Relaxed structures from a DFT study of these cases:
- a 2-atom Zn cluster on Mo(110), with half a layer of O in threefold hollows (2×1)
- a single Zn adatom on Mo(110), with half a layer of O in threefold hollows (2×1)
- a 3-atom Zn cluster on Mo(110), with half a layer of O in threefold hollows (2×1)
- a 4-atom Zn cluster on Mo(110), with half a layer of O in threefold hollows (2×1)
- a 5-atom Zn cluster on Mo(110), with half a layer of O in threefold hollows (2×1)
- a 6-atom Zn cluster on Mo(110), with half a layer of O in threefold hollows (2×1)

They can include metastable forms and reference structures, such as a clean host or a free molecule. Learned potentials proposed many of the starting structures, and made any amorphous part.

A slab (Mo64O8Zn4), relaxed in r2SCAN+rVV10 with the first 32 atoms held:
76
Lattice="10.8912 0 0 -3.6304 10.2683 0 0 0 26.3" pbc="T T F"
Mo 0.908 1.284 2
Mo 3.63 1.284 2
Mo 6.353 1.284 2
Mo 9.076 1.284 2
Mo 0 3.851 2
Mo 2.723 3.851 2
Mo 5.446 3.851 2
Mo 8.168 3.851 2
Mo -0.908 6.418 2
Mo 1.815 6.418 2
Mo 4.538 6.418 2
Mo 7.261 6.418 2
Mo -1.815 8.985 2
Mo 0.908 8.985 2
Mo 3.63 8.985 2
Mo 6.353 8.985 2
Mo 0 0 4.223
Mo 2.723 0 4.223
Mo 5.446 0 4.223
Mo 8.168 0 4.223
Mo -0.908 2.567 4.223
Mo 1.815 2.567 4.223
Mo 4.538 2.567 4.223
Mo 7.261 2.567 4.223
Mo -1.815 5.134 4.223
Mo 0.908 5.134 4.223
Mo 3.63 5.134 4.223
Mo 6.353 5.134 4.223
Mo -2.723 7.701 4.223
Mo 0 7.701 4.223
Mo 2.723 7.701 4.223
Mo 5.446 7.701 4.223
Mo 3.619 1.314 6.421
Mo 9.059 1.3 6.421
Mo 2.709 3.862 6.434
Mo 8.152 3.864 6.423
Mo 1.8 6.433 6.438
Mo 7.248 6.438 6.43
Mo -1.81 8.982 6.442
Mo 0.905 8.995 6.438
Mo 6.33 8.995 6.429
Mo 0.905 1.293 6.459
Mo 6.355 1.298 6.484
Mo -0.001 3.852 6.479
Mo 5.466 3.872 6.46
Mo -0.924 6.417 6.468
Mo 4.52 6.434 6.484
Mo 3.617 8.99 6.498
Mo 10.764 0.102 8.611
Mo 9.897 2.639 8.632
Mo 3.519 5.221 8.628
Mo 8.972 5.201 8.616
Mo 8.04 7.782 8.633
Mo -0.96 10.185 8.572
Mo 5.33 0.125 8.686
Mo 1.862 2.538 8.714
Mo 7.278 2.533 8.681
Mo 4.441 2.652 8.666
Mo 0.927 5.081 8.702
Mo 6.36 5.085 8.687
Mo 0.009 7.639 8.681
Mo 5.451 7.647 8.705
Mo 2.604 7.789 8.712
Mo 4.561 10.229 8.702
O 6.849 0.921 9.847
O 0.405 3.454 9.823
O 5.9 3.486 9.837
O -0.526 5.985 9.813
O 4.917 6.005 9.825
O 1.39 0.868 9.869
O -1.349 8.561 9.882
O 4.067 8.596 9.874
Zn 3.626 1.29 10.819
Zn 6.815 8.856 10.909
Zn 0.717 9.113 10.869
Zn -1.918 9.868 11.7

A slab (Mo64O8Zn4), relaxed in r2SCAN+rVV10 with the first 32 atoms held:
76
Lattice="10.8912 0 0 -3.6304 10.2683 0 0 0 26.3" pbc="T T F"
Mo 0.908 1.284 2
Mo 3.63 1.284 2
Mo 6.353 1.284 2
Mo 9.076 1.284 2
Mo 0 3.851 2
Mo 2.723 3.851 2
Mo 5.446 3.851 2
Mo 8.168 3.851 2
Mo -0.908 6.418 2
Mo 1.815 6.418 2
Mo 4.538 6.418 2
Mo 7.261 6.418 2
Mo -1.815 8.985 2
Mo 0.908 8.985 2
Mo 3.63 8.985 2
Mo 6.353 8.985 2
Mo 0 0 4.223
Mo 2.723 0 4.223
Mo 5.446 0 4.223
Mo 8.168 0 4.223
Mo -0.908 2.567 4.223
Mo 1.815 2.567 4.223
Mo 4.538 2.567 4.223
Mo 7.261 2.567 4.223
Mo -1.815 5.134 4.223
Mo 0.908 5.134 4.223
Mo 3.63 5.134 4.223
Mo 6.353 5.134 4.223
Mo -2.723 7.701 4.223
Mo 0 7.701 4.223
Mo 2.723 7.701 4.223
Mo 5.446 7.701 4.223
Mo 0.912 1.282 6.444
Mo 3.627 1.293 6.438
Mo 9.053 1.294 6.431
Mo 2.711 3.882 6.422
Mo 8.151 3.866 6.423
Mo 1.801 6.43 6.434
Mo 7.244 6.431 6.425
Mo 0.893 9 6.441
Mo 6.34 9.006 6.43
Mo 6.339 1.289 6.499
Mo -0.003 3.861 6.458
Mo 5.447 3.866 6.484
Mo -0.909 6.419 6.479
Mo 4.558 6.439 6.46
Mo -1.833 8.985 6.469
Mo 3.611 9.001 6.483
Mo 10.761 0.079 8.636
Mo 1.765 2.483 8.572
Mo 9.855 2.669 8.614
Mo 8.99 5.206 8.632
Mo 2.612 7.786 8.63
Mo 8.065 7.771 8.616
Mo 5.326 0.093 8.715
Mo 7.285 2.529 8.705
Mo 4.423 2.688 8.685
Mo 0.955 5.106 8.713
Mo 6.37 5.1 8.683
Mo 3.532 5.226 8.665
Mo 0.02 7.649 8.702
Mo 5.452 7.655 8.688
Mo -0.9 10.208 8.681
Mo 4.54 10.214 8.703
O 5.941 3.489 9.848
O -0.5 6.02 9.824
O 4.997 6.054 9.838
O -1.428 8.553 9.813
O 4.011 8.572 9.827
O 1.373 0.86 9.884
O 6.793 0.895 9.879
O 0.486 3.436 9.871
Zn 2.718 3.854 10.818
Zn 9.512 1.165 10.901
Zn 3.442 1.41 10.873
Zn 0.79 2.159 11.685

A slab (Mo64O8Zn4), relaxed in r2SCAN+rVV10 with the first 32 atoms held:
76
Lattice="10.8912 0 0 -3.6304 10.2683 0 0 0 26.3" pbc="T T F"
Mo 0.908 1.284 2
Mo 3.63 1.284 2
Mo 6.353 1.284 2
Mo 9.076 1.284 2
Mo 0 3.851 2
Mo 2.723 3.851 2
Mo 5.446 3.851 2
Mo 8.168 3.851 2
Mo -0.908 6.418 2
Mo 1.815 6.418 2
Mo 4.538 6.418 2
Mo 7.261 6.418 2
Mo -1.815 8.985 2
Mo 0.908 8.985 2
Mo 3.63 8.985 2
Mo 6.353 8.985 2
Mo 0 0 4.223
Mo 2.723 0 4.223
Mo 5.446 0 4.223
Mo 8.168 0 4.223
Mo -0.908 2.567 4.223
Mo 1.815 2.567 4.223
Mo 4.538 2.567 4.223
Mo 7.261 2.567 4.223
Mo -1.815 5.134 4.223
Mo 0.908 5.134 4.223
Mo 3.63 5.134 4.223
Mo 6.353 5.134 4.223
Mo -2.723 7.701 4.223
Mo 0 7.701 4.223
Mo 2.723 7.701 4.223
Mo 5.446 7.701 4.223
Mo 3.614 1.302 6.425
Mo 9.057 1.3 6.425
Mo 2.708 3.862 6.43
Mo 8.157 3.866 6.447
Mo 1.801 6.436 6.43
Mo 7.247 6.43 6.433
Mo 0.895 9.007 6.421
Mo 6.338 9.003 6.424
Mo 0.899 1.288 6.481
Mo 6.348 1.292 6.483
Mo -0.021 3.858 6.471
Mo 5.433 3.861 6.486
Mo -0.91 6.419 6.472
Mo 4.534 6.423 6.486
Mo -1.808 8.999 6.464
Mo 3.641 8.995 6.476
Mo 5.342 0.076 8.628
Mo 10.783 0.081 8.64
Mo 9.872 2.629 8.627
Mo 4.419 2.651 8.626
Mo 0.893 5.056 8.65
Mo 2.593 7.79 8.643
Mo 8.068 7.795 8.63
Mo 1.835 2.526 8.697
Mo 7.277 2.525 8.709
Mo 6.354 5.088 8.7
Mo 3.494 5.229 8.685
Mo 8.97 5.266 8.692
Mo -0.011 7.678 8.664
Mo 5.468 7.669 8.681
Mo -0.893 10.232 8.682
Mo 4.553 10.231 8.68
O 1.304 0.9 9.812
O 6.756 0.897 9.815
O 0.378 3.43 9.811
O 5.83 3.438 9.823
O -1.362 8.625 9.835
O 4.965 6.023 9.881
O 4.127 8.616 9.913
O -0.321 6.039 9.985
Zn 1.518 6.575 10.774
Zn 7.641 6.268 10.868
Zn 3.517 7.609 11.597
Zn 5.759 6.948 12.206

A slab (Mo64O8Zn4), relaxed in r2SCAN+rVV10 with the first 32 atoms held:
76
Lattice="10.8912 0 0 -3.6304 10.2683 0 0 0 26.3" pbc="T T F"
Mo 0.908 1.284 2
Mo 3.63 1.284 2
Mo 6.353 1.284 2
Mo 9.076 1.284 2
Mo 0 3.851 2
Mo 2.723 3.851 2
Mo 5.446 3.851 2
Mo 8.168 3.851 2
Mo -0.908 6.418 2
Mo 1.815 6.418 2
Mo 4.538 6.418 2
Mo 7.261 6.418 2
Mo -1.815 8.985 2
Mo 0.908 8.985 2
Mo 3.63 8.985 2
Mo 6.353 8.985 2
Mo 0 0 4.223
Mo 2.723 0 4.223
Mo 5.446 0 4.223
Mo 8.168 0 4.223
Mo -0.908 2.567 4.223
Mo 1.815 2.567 4.223
Mo 4.538 2.567 4.223
Mo 7.261 2.567 4.223
Mo -1.815 5.134 4.223
Mo 0.908 5.134 4.223
Mo 3.63 5.134 4.223
Mo 6.353 5.134 4.223
Mo -2.723 7.701 4.223
Mo 0 7.701 4.223
Mo 2.723 7.701 4.223
Mo 5.446 7.701 4.223
Mo 0.923 1.268 6.412
Mo 9.08 1.277 6.441
Mo 2.749 3.842 6.449
Mo 8.197 3.83 6.433
Mo -0.911 6.409 6.449
Mo 1.819 6.417 6.441
Mo -1.776 8.944 6.436
Mo 6.355 8.971 6.416
Mo 3.635 1.279 6.478
Mo 6.374 1.269 6.5
Mo 5.473 3.842 6.48
Mo 0 3.856 6.46
Mo 4.559 6.405 6.467
Mo 7.293 6.397 6.465
Mo 0.906 8.975 6.465
Mo 3.634 8.968 6.481
Mo -3.542 10.24 8.494
Mo -0.849 2.553 8.578
Mo 1.851 2.636 8.644
Mo 6.46 4.942 8.632
Mo 0.962 5.184 8.557
Mo 8.147 7.719 8.617
Mo 2.75 0.076 8.681
Mo 7.354 2.446 8.711
Mo 4.594 2.532 8.736
Mo -1.755 5.145 8.729
Mo 3.628 5.135 8.741
Mo 5.544 7.555 8.677
Mo 0.047 7.749 8.726
Mo 2.784 7.671 8.663
Mo 4.624 10.082 8.709
Mo 1.87 10.231 8.727
O -1.439 6.825 9.841
O 5.953 1.613 9.897
O 3.121 1.69 9.907
O 5.063 4.203 9.856
O 2.122 4.297 9.944
O 4.119 6.755 9.883
O 3.15 9.248 9.888
O 0.392 9.361 9.892
Zn 0.661 1.197 10.72
Zn 9.062 1.312 10.737
Zn -0.024 3.764 10.691
Zn 6.522 9.179 10.663

A slab (Mo64O8Zn4), relaxed in RPBE with the first 32 atoms held:
76
Lattice="10.8912 0 0 -3.6304 10.2683 0 0 0 26.3" pbc="T T F"
Mo 0.908 1.284 2
Mo 3.63 1.284 2
Mo 6.353 1.284 2
Mo 9.076 1.284 2
Mo 0 3.851 2
Mo 2.723 3.851 2
Mo 5.446 3.851 2
Mo 8.168 3.851 2
Mo -0.908 6.418 2
Mo 1.815 6.418 2
Mo 4.538 6.418 2
Mo 7.261 6.418 2
Mo -1.815 8.985 2
Mo 0.908 8.985 2
Mo 3.63 8.985 2
Mo 6.353 8.985 2
Mo 0 0 4.223
Mo 2.723 0 4.223
Mo 5.446 0 4.223
Mo 8.168 0 4.223
Mo -0.908 2.567 4.223
Mo 1.815 2.567 4.223
Mo 4.538 2.567 4.223
Mo 7.261 2.567 4.223
Mo -1.815 5.134 4.223
Mo 0.908 5.134 4.223
Mo 3.63 5.134 4.223
Mo 6.353 5.134 4.223
Mo -2.723 7.701 4.223
Mo 0 7.701 4.223
Mo 2.723 7.701 4.223
Mo 5.446 7.701 4.223
Mo 0.906 1.29 6.509
Mo 3.617 1.313 6.469
Mo 6.353 1.295 6.53
Mo 9.057 1.301 6.46
Mo -0.002 3.851 6.523
Mo 2.709 3.863 6.474
Mo 5.46 3.868 6.511
Mo 8.148 3.866 6.461
Mo -0.921 6.421 6.518
Mo 1.8 6.432 6.479
Mo 4.522 6.431 6.533
Mo 7.245 6.44 6.468
Mo -1.807 8.985 6.495
Mo 0.899 8.998 6.486
Mo 3.619 8.99 6.542
Mo 6.329 8.993 6.47
Mo 10.757 0.097 8.69
Mo 9.886 2.649 8.701
Mo 3.519 5.225 8.709
Mo 8.968 5.206 8.689
Mo 8.045 7.79 8.711
Mo -0.951 10.203 8.693
Mo 5.321 0.121 8.757
Mo 1.843 2.54 8.788
Mo 7.268 2.541 8.759
Mo 4.43 2.658 8.753
Mo 0.916 5.089 8.778
Mo 6.351 5.097 8.767
Mo 0.001 7.651 8.77
Mo 5.449 7.663 8.795
Mo 2.608 7.787 8.779
Mo 4.547 10.235 8.777
O 0.401 3.458 9.935
O -0.53 5.988 9.928
O 4.92 6.011 9.945
O 1.346 0.884 9.956
O 6.855 0.932 9.963
O 5.908 3.495 9.955
O -1.367 8.567 9.976
O 4.065 8.604 9.984
Zn 3.708 1.288 11.049
Zn 0.936 8.994 11.082
Zn 6.976 8.829 11.172
Zn -1.807 9.963 12.223

A slab (Mo64O8Zn4), relaxed in PBEsol with the first 32 atoms held:
76
Lattice="10.8912 0 0 -3.6304 10.2683 0 0 0 26.3" pbc="T T F"
Mo 0.908 1.284 2
Mo 3.63 1.284 2
Mo 6.353 1.284 2
Mo 9.076 1.284 2
Mo 0 3.851 2
Mo 2.723 3.851 2
Mo 5.446 3.851 2
Mo 8.168 3.851 2
Mo -0.908 6.418 2
Mo 1.815 6.418 2
Mo 4.538 6.418 2
Mo 7.261 6.418 2
Mo -1.815 8.985 2
Mo 0.908 8.985 2
Mo 3.63 8.985 2
Mo 6.353 8.985 2
Mo 0 0 4.223
Mo 2.723 0 4.223
Mo 5.446 0 4.223
Mo 8.168 0 4.223
Mo -0.908 2.567 4.223
Mo 1.815 2.567 4.223
Mo 4.538 2.567 4.223
Mo 7.261 2.567 4.223
Mo -1.815 5.134 4.223
Mo 0.908 5.134 4.223
Mo 3.63 5.134 4.223
Mo 6.353 5.134 4.223
Mo -2.723 7.701 4.223
Mo 0 7.701 4.223
Mo 2.723 7.701 4.223
Mo 5.446 7.701 4.223
Mo 0.904 1.294 6.44
Mo 3.618 1.315 6.405
Mo 9.058 1.3 6.404
Mo 2.709 3.864 6.415
Mo 5.461 3.873 6.438
Mo 8.151 3.865 6.405
Mo -0.926 6.418 6.447
Mo 1.799 6.434 6.42
Mo 7.244 6.437 6.409
Mo -1.812 8.981 6.418
Mo 0.901 8.996 6.42
Mo 6.328 8.995 6.41
Mo 6.353 1.3 6.46
Mo -0.004 3.853 6.456
Mo 4.516 6.436 6.464
Mo 3.614 8.992 6.478
Mo -0.973 10.185 8.539
Mo 5.337 0.141 8.639
Mo 10.764 0.107 8.578
Mo 7.268 2.54 8.638
Mo 9.899 2.65 8.59
Mo 4.446 2.671 8.626
Mo 6.348 5.095 8.64
Mo 3.526 5.233 8.591
Mo 8.976 5.206 8.576
Mo -0.004 7.64 8.64
Mo 8.048 7.786 8.585
Mo 1.852 2.54 8.669
Mo 0.918 5.085 8.654
Mo 5.445 7.659 8.669
Mo 2.609 7.804 8.671
Mo 4.555 10.233 8.662
O 1.376 0.879 9.815
O 6.858 0.926 9.803
O 0.415 3.456 9.777
O 5.913 3.493 9.796
O -0.514 5.983 9.77
O 4.932 6.01 9.786
O -1.355 8.556 9.832
O 4.069 8.601 9.831
Zn 3.682 1.255 10.751
Zn 0.813 9.074 10.799
Zn 6.9 8.852 10.867
Zn -1.823 9.873 11.699

A slab (Mo64O8Zn4), relaxed in RPBE with the first 32 atoms held:
76
Lattice="10.8912 0 0 -3.6304 10.2683 0 0 0 26.3" pbc="T T F"
Mo 0.908 1.284 2
Mo 3.63 1.284 2
Mo 6.353 1.284 2
Mo 9.076 1.284 2
Mo 0 3.851 2
Mo 2.723 3.851 2
Mo 5.446 3.851 2
Mo 8.168 3.851 2
Mo -0.908 6.418 2
Mo 1.815 6.418 2
Mo 4.538 6.418 2
Mo 7.261 6.418 2
Mo -1.815 8.985 2
Mo 0.908 8.985 2
Mo 3.63 8.985 2
Mo 6.353 8.985 2
Mo 0 0 4.223
Mo 2.723 0 4.223
Mo 5.446 0 4.223
Mo 8.168 0 4.223
Mo -0.908 2.567 4.223
Mo 1.815 2.567 4.223
Mo 4.538 2.567 4.223
Mo 7.261 2.567 4.223
Mo -1.815 5.134 4.223
Mo 0.908 5.134 4.223
Mo 3.63 5.134 4.223
Mo 6.353 5.134 4.223
Mo -2.723 7.701 4.223
Mo 0 7.701 4.223
Mo 2.723 7.701 4.223
Mo 5.446 7.701 4.223
Mo 0.9 1.286 6.526
Mo 3.611 1.302 6.463
Mo 6.35 1.289 6.526
Mo 9.054 1.3 6.464
Mo -0.021 3.859 6.519
Mo 2.703 3.864 6.472
Mo 5.433 3.859 6.529
Mo 8.154 3.867 6.486
Mo -0.907 6.418 6.514
Mo 1.797 6.435 6.475
Mo 4.537 6.422 6.527
Mo 7.244 6.431 6.475
Mo -1.804 8.993 6.508
Mo 0.895 9.005 6.464
Mo 3.641 8.989 6.52
Mo 6.336 9.003 6.467
Mo 5.339 0.082 8.697
Mo 10.778 0.087 8.711
Mo 9.868 2.637 8.701
Mo 4.415 2.654 8.698
Mo 0.889 5.073 8.747
Mo 2.599 7.795 8.727
Mo 8.064 7.791 8.704
Mo 1.819 2.53 8.773
Mo 7.262 2.529 8.782
Mo 6.345 5.095 8.781
Mo 3.494 5.23 8.754
Mo 8.963 5.262 8.769
Mo -0.006 7.676 8.755
Mo 5.458 7.672 8.771
Mo -0.905 10.232 8.756
Mo 4.542 10.235 8.762
O 1.307 0.899 9.925
O 6.757 0.899 9.931
O 0.375 3.428 9.931
O 5.826 3.437 9.939
O -1.359 8.627 9.947
O 4.961 6.022 9.983
O 4.126 8.624 10.029
O -0.35 6.039 10.091
Zn 1.594 6.57 10.968
Zn 7.662 6.248 11.067
Zn 3.554 7.715 11.969
Zn 5.925 7.148 12.647

A slab (Mo64O8Zn4), relaxed in PBEsol with the first 32 atoms held:
76
Lattice="10.8912 0 0 -3.6304 10.2683 0 0 0 26.3" pbc="T T F"
Mo 0.908 1.284 2
Mo 3.63 1.284 2
Mo 6.353 1.284 2
Mo 9.076 1.284 2
Mo 0 3.851 2
Mo 2.723 3.851 2
Mo 5.446 3.851 2
Mo 8.168 3.851 2
Mo -0.908 6.418 2
Mo 1.815 6.418 2
Mo 4.538 6.418 2
Mo 7.261 6.418 2
Mo -1.815 8.985 2
Mo 0.908 8.985 2
Mo 3.63 8.985 2
Mo 6.353 8.985 2
Mo 0 0 4.223
Mo 2.723 0 4.223
Mo 5.446 0 4.223
Mo 8.168 0 4.223
Mo -0.908 2.567 4.223
Mo 1.815 2.567 4.223
Mo 4.538 2.567 4.223
Mo 7.261 2.567 4.223
Mo -1.815 5.134 4.223
Mo 0.908 5.134 4.223
Mo 3.63 5.134 4.223
Mo 6.353 5.134 4.223
Mo -2.723 7.701 4.223
Mo 0 7.701 4.223
Mo 2.723 7.701 4.223
Mo 5.446 7.701 4.223
Mo 3.614 1.303 6.405
Mo 9.056 1.299 6.404
Mo -0.025 3.857 6.446
Mo 2.704 3.862 6.411
Mo 8.155 3.866 6.426
Mo -0.911 6.419 6.446
Mo 1.799 6.435 6.411
Mo 7.246 6.431 6.415
Mo -1.807 8.998 6.441
Mo 0.895 9.007 6.405
Mo 3.64 8.994 6.449
Mo 6.337 9.002 6.407
Mo 0.896 1.288 6.457
Mo 6.345 1.292 6.458
Mo 5.43 3.863 6.461
Mo 4.534 6.423 6.462
Mo 5.35 0.088 8.586
Mo 10.788 0.091 8.597
Mo 1.824 2.53 8.649
Mo 9.877 2.639 8.582
Mo 4.424 2.66 8.583
Mo 0.883 5.058 8.609
Mo 3.496 5.238 8.64
Mo 8.979 5.272 8.648
Mo -0.015 7.678 8.625
Mo 5.461 7.672 8.643
Mo 2.605 7.801 8.601
Mo 8.075 7.803 8.593
Mo -0.901 10.236 8.635
Mo 4.543 10.237 8.632
Mo 7.264 2.531 8.657
Mo 6.344 5.093 8.656
O 1.316 0.901 9.765
O 6.769 0.902 9.769
O 0.39 3.424 9.769
O 5.841 3.438 9.778
O 4.963 6.018 9.834
O -1.353 8.63 9.788
O -0.337 6.037 9.931
O 4.136 8.623 9.866
Zn 1.552 6.556 10.702
Zn 7.63 6.27 10.793
Zn 3.518 7.602 11.564
Zn 5.776 6.982 12.153

A slab (Mo64O8Zn5), relaxed in r2SCAN+rVV10 with the first 32 atoms held:
77
Lattice="10.8912 0 0 -3.6304 10.2683 0 0 0 26.3" pbc="T T F"
Mo 0.908 1.284 2
Mo 3.63 1.284 2
Mo 6.353 1.284 2
Mo 9.076 1.284 2
Mo 0 3.851 2
Mo 2.723 3.851 2
Mo 5.446 3.851 2
Mo 8.168 3.851 2
Mo -0.908 6.418 2
Mo 1.815 6.418 2
Mo 4.538 6.418 2
Mo 7.261 6.418 2
Mo -1.815 8.985 2
Mo 0.908 8.985 2
Mo 3.63 8.985 2
Mo 6.353 8.985 2
Mo 0 0 4.223
Mo 2.723 0 4.223
Mo 5.446 0 4.223
Mo 8.168 0 4.223
Mo -0.908 2.567 4.223
Mo 1.815 2.567 4.223
Mo 4.538 2.567 4.223
Mo 7.261 2.567 4.223
Mo -1.815 5.134 4.223
Mo 0.908 5.134 4.223
Mo 3.63 5.134 4.223
Mo 6.353 5.134 4.223
Mo -2.723 7.701 4.223
Mo 0 7.701 4.223
Mo 2.723 7.701 4.223
Mo 5.446 7.701 4.223
Mo 3.617 1.312 6.441
Mo 9.062 1.296 6.427
Mo 8.157 3.869 6.428
Mo 1.815 6.427 6.447
Mo 7.248 6.446 6.43
Mo 0.908 9.012 6.43
Mo 6.333 8.997 6.421
Mo 0.887 1.291 6.475
Mo 6.353 1.312 6.488
Mo -0.011 3.85 6.476
Mo 2.707 3.866 6.453
Mo 5.447 3.885 6.464
Mo -0.902 6.413 6.454
Mo 4.518 6.426 6.507
Mo -1.807 8.996 6.455
Mo 3.619 9.003 6.503
Mo 10.781 0.08 8.641
Mo 9.888 2.638 8.63
Mo 4.422 2.684 8.644
Mo 8.951 5.207 8.642
Mo -0.042 7.622 8.594
Mo 8.028 7.79 8.616
Mo -0.945 10.178 8.628
Mo 5.336 0.091 8.708
Mo 7.268 2.508 8.694
Mo 0.915 5.06 8.703
Mo 6.348 5.055 8.686
Mo 3.51 5.241 8.739
Mo 5.47 7.651 8.717
Mo 2.603 7.814 8.71
Mo 4.56 10.214 8.695
Mo 1.866 2.509 8.753
O 0.384 3.413 9.838
O 1.309 0.855 9.85
O 6.851 0.9 9.859
O 5.893 3.441 9.859
O -0.45 5.992 9.903
O 4.988 6.021 9.895
O -1.339 8.557 9.872
O 4.12 8.607 9.867
Zn 3.854 1.181 10.774
Zn 7.606 6.308 10.86
Zn 1.619 6.542 10.878
Zn 0.885 8.968 10.936
Zn -1.126 7.304 11.656

A slab (Mo64O8Zn5), relaxed in r2SCAN+rVV10 with the first 32 atoms held:
77
Lattice="10.8912 0 0 -3.6304 10.2683 0 0 0 26.3" pbc="T T F"
Mo 0.908 1.284 2
Mo 3.63 1.284 2
Mo 6.353 1.284 2
Mo 9.076 1.284 2
Mo 0 3.851 2
Mo 2.723 3.851 2
Mo 5.446 3.851 2
Mo 8.168 3.851 2
Mo -0.908 6.418 2
Mo 1.815 6.418 2
Mo 4.538 6.418 2
Mo 7.261 6.418 2
Mo -1.815 8.985 2
Mo 0.908 8.985 2
Mo 3.63 8.985 2
Mo 6.353 8.985 2
Mo 0 0 4.223
Mo 2.723 0 4.223
Mo 5.446 0 4.223
Mo 8.168 0 4.223
Mo -0.908 2.567 4.223
Mo 1.815 2.567 4.223
Mo 4.538 2.567 4.223
Mo 7.261 2.567 4.223
Mo -1.815 5.134 4.223
Mo 0.908 5.134 4.223
Mo 3.63 5.134 4.223
Mo 6.353 5.134 4.223
Mo -2.723 7.701 4.223
Mo 0 7.701 4.223
Mo 2.723 7.701 4.223
Mo 5.446 7.701 4.223
Mo 3.613 1.3 6.427
Mo 9.066 1.3 6.441
Mo 2.706 3.879 6.437
Mo 8.167 3.87 6.449
Mo 1.796 6.431 6.433
Mo 7.251 6.436 6.435
Mo 0.9 9.004 6.422
Mo 6.339 9.011 6.439
Mo 0.921 1.307 6.473
Mo 6.353 1.288 6.482
Mo 5.432 3.844 6.461
Mo -0.014 3.872 6.506
Mo -0.917 6.43 6.517
Mo 4.524 6.415 6.459
Mo -1.817 9.007 6.489
Mo 3.612 8.988 6.473
Mo 5.35 0.084 8.64
Mo 4.432 2.648 8.623
Mo 3.515 5.242 8.625
Mo 5.399 7.611 8.621
Mo 2.627 7.808 8.643
Mo 10.769 0.1 8.665
Mo 1.82 2.509 8.682
Mo 7.297 2.507 8.709
Mo 9.888 2.653 8.654
Mo 6.356 5.04 8.66
Mo 0.943 5.093 8.736
Mo 8.923 5.249 8.713
Mo 0.037 7.67 8.675
Mo 8.023 7.798 8.683
Mo -0.887 10.23 8.668
Mo 4.585 10.223 8.719
O 6.764 0.881 9.829
O 5.831 3.403 9.818
O 0.417 3.466 9.838
O 5.008 5.958 9.904
O -1.287 8.587 9.936
O 4.099 8.571 9.904
O 1.468 0.905 9.98
O -0.424 6.05 9.966
Zn 6.146 9.037 10.82
Zn 6.881 6.469 10.859
Zn -1.446 6.93 11.43
Zn -2.42 10.008 11.51
Zn 7.617 8.039 12.531

A slab (Mo64O8Zn5), relaxed in r2SCAN+rVV10 with the first 32 atoms held:
77
Lattice="10.8912 0 0 -3.6304 10.2683 0 0 0 26.3" pbc="T T F"
Mo 0.908 1.284 2
Mo 3.63 1.284 2
Mo 6.353 1.284 2
Mo 9.076 1.284 2
Mo 0 3.851 2
Mo 2.723 3.851 2
Mo 5.446 3.851 2
Mo 8.168 3.851 2
Mo -0.908 6.418 2
Mo 1.815 6.418 2
Mo 4.538 6.418 2
Mo 7.261 6.418 2
Mo -1.815 8.985 2
Mo 0.908 8.985 2
Mo 3.63 8.985 2
Mo 6.353 8.985 2
Mo 0 0 4.223
Mo 2.723 0 4.223
Mo 5.446 0 4.223
Mo 8.168 0 4.223
Mo -0.908 2.567 4.223
Mo 1.815 2.567 4.223
Mo 4.538 2.567 4.223
Mo 7.261 2.567 4.223
Mo -1.815 5.134 4.223
Mo 0.908 5.134 4.223
Mo 3.63 5.134 4.223
Mo 6.353 5.134 4.223
Mo -2.723 7.701 4.223
Mo 0 7.701 4.223
Mo 2.723 7.701 4.223
Mo 5.446 7.701 4.223
Mo 3.618 1.31 6.43
Mo 6.36 1.277 6.447
Mo 9.073 1.292 6.442
Mo 2.701 3.863 6.42
Mo 8.166 3.874 6.427
Mo 1.799 6.429 6.425
Mo 7.246 6.443 6.435
Mo 0.893 9.004 6.426
Mo 6.338 8.999 6.448
Mo 0.894 1.291 6.501
Mo -0.01 3.868 6.499
Mo 5.455 3.859 6.454
Mo -0.907 6.443 6.481
Mo 4.52 6.424 6.474
Mo -1.811 9.018 6.46
Mo 3.619 8.981 6.472
Mo 5.328 0.069 8.631
Mo 7.226 2.493 8.596
Mo 4.4 2.656 8.611
Mo 6.317 5.049 8.62
Mo 3.523 5.212 8.635
Mo 2.627 7.775 8.623
Mo 8.055 7.824 8.64
Mo 10.775 0.098 8.729
Mo 1.837 2.521 8.708
Mo 9.867 2.679 8.698
Mo 0.928 5.092 8.688
Mo 8.968 5.226 8.695
Mo 5.491 7.645 8.745
Mo 0.002 7.65 8.686
Mo -0.911 10.201 8.689
Mo 4.548 10.198 8.694
O 4.943 5.987 9.843
O 4.018 8.542 9.834
O 1.353 0.897 9.884
O 6.817 0.857 9.888
O 5.917 3.425 9.859
O 0.49 3.482 9.856
O -0.41 6.04 9.85
O -1.366 8.584 9.856
Zn 7.503 6.301 10.769
Zn 4.076 1.137 10.886
Zn 8.898 1.396 10.877
Zn 8.18 3.828 10.937
Zn 6.184 2.227 11.692
